Calculated properties

Br5 Sn2 Tl1(102) [I4/mcm], terminated by Sn over Br, from the bulk band edges by HSE06 -> VBM depth below vacuum 6.5 eV
Ga1 Mg1 O4 Sc1 [Imma], point defect Si_{Ga} by r2SCAN with HSE06 band edges -> donor level (+/0) above Ev 4.73 eV, donor level (+/0) below Ec 0.04 eV
AlxRu1−xAs (x = 0.867) [F-43m], chemically disordered alloy by r2SCAN -> mixing energy 84.2 meV/atom, ΔH_mix/[x(1 − x)] 1.458 eV per shared site, mass per unit volume 4.10 g/cm^3, excess volume relative to Vegard's law 0.7 %
NaBC6H3F5 [P21] by HSE06 -> theoretical monolayer bandgap Eg 5.19 eV